First-principles data

Within mBEEF, TaNbAl2F10 (C2/m, no. 12) (remark: doubtful: it includes the strain energy of another functional's geometry) is found to have an energy of mixing ΔE_mix (reference states: NbAlF5 and TaAlF5, both in space group Immm) of 18.13 meV/atom.
Within HSE06, NaAgGa2S4 (I-4, no. 82) is found to have a theoretical largest energy gap near the Fermi level of 2.973 eV and a theoretical E_gap (HOMO-LUMO) of 2.973 eV.
A neutral Sr self-interstitial (Sr_{i}) in SrNi2Ge (P63/mmc, no. 194) (32-site supercell, all Δμ = 0 relative to the elemental phases) was studied in OFR2 (remark: doubtful: it includes the strain energy of another functional's geometry), where its E_f equals 2.99 eV.
Within HSE06, the (110) facet of B4CO4 (I-4, no. 82) (thickness t = 12.1 Å) is found to have a mean NN distance of 1.463 Å, a film thickness measured between the outermost atomic centers of 11.10 Å and a minimum nearest-neighbour distance of 1.359 Å.